Computed values

Formula & Space group & System & Method & Work function Φ [eV] \\
\hline
GaHf$_6$N$_3$(30-1) surface & P2$_1$/m & - & r2SCAN & 4.0 \\
Zr4TiSiSb2 & I4/mcm & (110) surface & r2SCAN+rVV10 & 4.0 \\
Sc$_2$InSe(10-10) surface & P6$_3$/mmc & - & r2SCAN+rVV10 & 3.4 \\
CrGeO$_2$(11-3) surface & R-3m & - & r2SCAN & 3.6 \\
Ti$_6$Ga$_2$O(20-21) surface & P-3m1 & - & r2SCAN & 4.0 \\
Sc$_2$Mn$_3$Ir(100) surface & C2/m & - & r2SCAN & 3.8 \\
Hf3SnC & Cmcm & (011) surface & r2SCAN & 3.7 \\
D023 HfAl3 & I4/mmm & (114) surface & r2SCAN & 4.3 \\
CuNbTe$_2$(10-1) surface & P2$_1$/m & - & r2SCAN & 4.6 \\
UFeIr$_2$(112) surface & P4/mmm & - & r2SCAN & 3.6 \\
Ni$_9$GaB$_8$(010) surface & Cmcm & without spin polarization & r2SCAN & 4.9 \\
TiGaSi & Cmcm & (151) surface & r2SCAN & 4.1 \\
Ba$_3$Pt$_4$As$_4$(013) surface & Immm & - & r2SCAN & 2.7 \\
BaSnP(110) surface & P4/nmm & - & r2SCAN & 3.4 \\
HfPd4In3 & I4/mmm & (116) surface & r2SCAN & 4.1 \\
MoCoP$_2$(10-13) surface & P6$_3$/mmc & without spin polarization & PBEsol & 4.9 \\
Sc$_2$PdAl$_8$(113) surface & P4/mmm & - & r2SCAN & 4.5 \\
Mg3RuO6 & R-3 & (10-10) surface & r2SCAN & 6.0 \\
Nd$_2$Ga$_2$Sb(01-15) surface & R-3m & - & r2SCAN & 4.0 \\
C14 ZrAl$_2$(11-22) surface & - & - & r2SCAN & 4.0 \\
ThW2Si2C & P4/mmm & (001) surface & r2SCAN+rVV10 & 3.1 \\
WIr2 & Pnma & (210) surface & r2SCAN & 5.1 \\
Fe$_5$Si$_2$B(100) surface & I4/mcm & - & r2SCAN & 4.6 \\
Sb$_4$Te$_3$(0001) surface & R-3m & - & r2SCAN+D4 & 4.4 \\
Tm$_5$MgIn$_3$(10-10) surface & P6$_3$/mcm & - & r2SCAN & 3.9 \\
La$_2$MoN$_3$(101) surface & Immm & - & r2SCAN & 2.1 \\
Ti$_2$CuSi$_2$(310) surface & P4/mbm & - & r2SCAN & 4.2 \\
MoSi2-type TaNi$_2$(001) surface & - & without spin polarization & r2SCAN & 5.1 \\
ZrTaOs(121) surface & Imma & - & r2SCAN & 4.0 \\
NaAg$_5$(21-30) surface & P6/mmm & - & r2SCAN & 3.6 \\
Ca$_7$Pb$_3$O$_2$(010) surface & Cmmm & - & r2SCAN & 3.5 \\
Mg$_6$PtAg$_5$(132) surface & Cmmm & - & r2SCAN & 4.1 \\